Simulation summary

Rb3Ca2Br6F (space group I4/mmm) by HSE06 hybrid DFT => theoretical energy gap 5.41 eV
InAgLi2 (space group F-43m, no. 216) by r2SCAN meta-GGA => ΔEf -0.31 eV per atom
RuDyB2 (space group Pnma, no. 62) by DFT (PBE) => mean atomic volume 12.5 Å³ per atom
AgMgP (space group F-43m, no. 216) by r2SCAN meta-GGA => volumetric mass density 4.77 g/cm³, E_coh per atom 3.06 eV per atom
Ru3Cr3SiP2 (space group P-62m, no. 189) by DFT (PBE) => mean atomic volume 13.4 Å³ per atom
InI (space group Fm-3m, no. 225) by HSE06 hybrid DFT => theoretical minimum direct band gap 1.73 eV
AlTmSi (space group Cmcm, no. 63) by r2SCAN meta-GGA => mean atomic volume 18.8 Å³ per atom
ThNaCsF6 (space group R-3, no. 148) by r2SCAN meta-GGA => elastic shear modulus 15.1 GPa, Young's modulus of elasticity 39.1 GPa